Within LDA, the (11-20) surface of indium sulfide (In2S3) (R-3, #148) (d_slab = 6.5 Å) is found to have a ⟨dNN⟩ of 2.436 Å, a height difference between the highest and lowest nuclei in the film of 5.590 Å and a shortest interatomic contact of 2.370 Å. Cd4HfSnO8 (P2/m, #10) was studied in MACE-MPA-0 (machine-learned potential), where its bulk modulus B0 equals 132 GPa. An isolated sheet of zirconium diselenide (ZrSe2) was studied in PBE, where its highest Γ-point phonon frequency of the simulation cell equals 250.9 1/cm. Ge2NBr (Pmn21, #31) was studied in optB88-vdW, where its conduction-band effective mass equals 0.45 m_0.